DFT results

We ran DFT (PBEsol) on neutral antisite Co on the Fe sublattice (CoFe) (site 4 of 5) in Co₃Fe₅Pt₈ (Pm, monoclinic) (32-atom host supercell) and found that its average outward movement of the atoms coordinating the defect site is -0.010 angstrom and its maximum displacement of a host atom from its unrelaxed position is 0.028 angstrom.

We ran r2SCAN meta-GGA on a neutral Cl monovacancy (v_Cl) in AgCl₆K₂V (P3̄m1, trigonal) (30-atom host supercell) and found that its average outward movement of the atoms coordinating the defect site is 0.150 angstrom and its maximum displacement of a host atom from its unrelaxed position is 0.808 angstrom.

When a neutral Mo monovacancy (VMo) in HfMoZnZr (F4̄3m, cubic) (32-atom host supercell) is calculated with r2SCAN meta-GGA, the average outward movement of the atoms coordinating the defect site is -0.042 angstrom and the maximum displacement of a host atom from its unrelaxed position is 0.061 angstrom.

When a neutral Se vacancy (next to 3 Cr) in NbCr2Se6 (C2/m) (27-atom cell) is calculated with r²SCAN+rVV10, the average outward movement of the atoms coordinating the defect site is 0.199 angstrom and the maximum displacement of a host atom from its unrelaxed position is 0.225 angstrom.

We ran DFT (PBEsol) on neutral antisite Ni on the Pd sublattice (NiPd) in FeMnNiPd (Cm, monoclinic) (32-atom host supercell) and found that its average outward movement of the atoms coordinating the defect site is -0.034 angstrom and its maximum displacement of a host atom from its unrelaxed position is 0.043 angstrom.

We ran r2SCAN meta-GGA on neutral antisite Ir on the Cu sublattice (IrCu) in CuIr₃ (P4/mmm, tetragonal) (32-atom host supercell) and found that its average outward movement of the atoms coordinating the defect site is 0.006 angstrom and its maximum displacement of a host atom from its unrelaxed position is 0.025 angstrom.

We ran r2SCAN meta-GGA on a neutral Ga monovacancy (VGa) (site 3 of 5) in Ga₁₂TiY₃ (P4/mmm, tetragonal) (32-atom host supercell) and found that its average outward movement of the atoms coordinating the defect site is -0.048 angstrom and its maximum displacement of a host atom from its unrelaxed position is 0.450 angstrom.

We ran r2SCAN meta-GGA on neutral antisite Ta on the Ca sublattice (TaCa) in calcium metatantalate (CaTa₂O₆) (C2/m, monoclinic) (36-atom host supercell) and found that its average outward movement of the atoms coordinating the defect site is -0.330 angstrom and its maximum displacement of a host atom from its unrelaxed position is 0.424 angstrom.

When a neutral Si-on-Ge antisite (site 7 of 8) in Sn3Si5Ge8 (R3m) (48-atom cell) is calculated with r2SCAN meta-GGA, the average outward movement of the atoms coordinating the defect site is -0.036 angstrom and the maximum displacement of a host atom from its unrelaxed position is 0.040 angstrom.

We ran r2SCAN meta-GGA on a neutral Ni-on-Cr antisite in Cr2Ir9Ni (P4/mmm) (48-atom cell) (remark: doubtful) and found that its average outward movement of the atoms coordinating the defect site is 0.002 angstrom and its maximum displacement of a host atom from its unrelaxed position is 0.021 angstrom.

When a neutral Zr monovacancy (VZr) (next to 3 Mg and 9 Zr) in Mg₃Zr₄ (P6₃/m, hexagonal) (28-atom host supercell) is calculated with r2SCAN meta-GGA, the average outward movement of the atoms coordinating the defect site is 0.004 angstrom and the maximum displacement of a host atom from its unrelaxed position is 0.112 angstrom.

When a neutral C-on-N antisite (site 3 of 3) in Hf4Zr2CN5 (C2/m) (36-atom cell) is calculated with r2SCAN meta-GGA, the average outward movement of the atoms coordinating the defect site is -0.027 angstrom and the maximum displacement of a host atom from its unrelaxed position is 0.033 angstrom.

When a neutral Pt monovacancy (VPt) in CoPtTiW (Pmmm, orthorhombic) (32-atom host supercell) is calculated with r2SCAN meta-GGA, the average outward movement of the atoms coordinating the defect site is -0.038 angstrom and the maximum displacement of a host atom from its unrelaxed position is 0.104 angstrom.

We ran r2SCAN meta-GGA on a neutral Au monovacancy (VAu) (site 2 of 2) in Au₂InPd (I4̄m2, tetragonal) (32-atom host supercell) and found that its average outward movement of the atoms coordinating the defect site is -0.059 angstrom and its maximum displacement of a host atom from its unrelaxed position is 0.105 angstrom.

We ran r2SCAN meta-GGA on neutral antisite Pt on the Ru sublattice (PtRu) in Al₄CoPtRu₂ (Cmmm, orthorhombic) (32-atom host supercell) and found that its average outward movement of the atoms coordinating the defect site is 0.021 angstrom and its maximum displacement of a host atom from its unrelaxed position is 0.064 angstrom.

We ran r2SCAN meta-GGA on neutral antisite Ga on the Ge sublattice (GaGe) in GaGe₃Te₄Y₈ (R3̄m, rhombohedral) (32-atom host supercell) and found that its average outward movement of the atoms coordinating the defect site is 0.049 angstrom and its maximum displacement of a host atom from its unrelaxed position is 0.059 angstrom.

When a neutral O monovacancy (VO) (next to 1 Ge and 1 Si) in ordered Ge₀.₅Si₀.₅O₂ (P222₁, orthorhombic) (24-atom host supercell) is calculated with HSE06 hybrid DFT, the average outward movement of the atoms coordinating the defect site is -0.237 angstrom and the maximum displacement of a host atom from its unrelaxed position is 0.988 angstrom.

When neutral antisite Au on the Zn sublattice (AuZn) in AuLaYZn (F4̄3m, cubic) (32-atom host supercell) is calculated with r2SCAN meta-GGA, the average outward movement of the atoms coordinating the defect site is -0.025 angstrom and the maximum displacement of a host atom from its unrelaxed position is 0.100 angstrom.

When a neutral Pd monovacancy (v_Pd) (site 3 of 5) in GaPd₁₄V (P4/mmm, tetragonal) (32-atom host supercell) is calculated with r2SCAN meta-GGA, the average outward movement of the atoms coordinating the defect site is -0.040 angstrom and the maximum displacement of a host atom from its unrelaxed position is 0.046 angstrom.

When a neutral Si monovacancy (VSi) (6-fold site) in PdPt₂Si₄ (R3̄m, rhombohedral) (28-atom host supercell) is calculated with r2SCAN meta-GGA, the average outward movement of the atoms coordinating the defect site is 0.118 angstrom and the maximum displacement of a host atom from its unrelaxed position is 0.184 angstrom.

When a neutral Se monovacancy (VSe) (site 4 of 5) in Se₁₀Sn₄Zr (P3̄m1, trigonal) (45-atom host supercell) is calculated with r²SCAN+D3(BJ), the average outward movement of the atoms coordinating the defect site is 0.086 angstrom and the maximum displacement of a host atom from its unrelaxed position is 0.536 angstrom.

We ran r2SCAN meta-GGA on a neutral Ni monovacancy (VNi) (next to 6 Ga and 4 Ni) in Ga₇Ni₅Sc (C2, monoclinic) (26-atom host supercell) and found that its average outward movement of the atoms coordinating the defect site is -0.043 angstrom and its maximum displacement of a host atom from its unrelaxed position is 0.096 angstrom.

We ran r2SCAN meta-GGA on a neutral Zr vacancy (site 1 of 2) in La4Zr3O12 (R-3) (38-atom cell) and found that its average outward movement of the atoms coordinating the defect site is 0.137 angstrom and its maximum displacement of a host atom from its unrelaxed position is 0.284 angstrom.

We ran r2SCAN meta-GGA on a neutral Sc monovacancy (VSc) in MgScZn₃ (P2₁/m, monoclinic) (40-atom host supercell) and found that its average outward movement of the atoms coordinating the defect site is -0.078 angstrom and its maximum displacement of a host atom from its unrelaxed position is 0.221 angstrom.